Simulation summary

the wet-etch step in which aqueous HF breaks the Al-N bond of [Al(OH)3-NH2]⁻ (model cluster for AlN at high pH) (with 3 extra explicit water molecules and 1 M etchant, route where the new group first attaches to the metal) was studied in PBE0-D3(BJ)/SMD//B3LYP-D4 (remark: this method missed its lab check; the metal has fewer neighbors than in many solids, so may react far more easily than its film; the metal may hold too few waters; ωB97M-V's barriers on metals are below measured ones), where its largest free energy barrier at 25 °C measured from the reactants or any preceding minimum equals 12.7 kJ mol⁻¹.
the cleavage of the Si–C bond in SiF3-CH2CH2SiH3 (model cluster for SiC or SiCO) by aqueous F⁻ (3 added explicit waters, c(etchant) = 1 mol/L, along the associative path) was studied in DLPNO-CCSD(T)/CBS//B3LYP-D4 plus ωB97M-V/SMD solvation (remark: this method missed its lab check), where its Gibbs free energy barrier at 25 °C (largest rise from the reactants or any preceding minimum, including off-path minima) equals 131.4 kJ mol⁻¹ and its log10 of the Eyring rate constant per bond (s⁻¹) at 25 °C and 1 M etchant equals -10.2.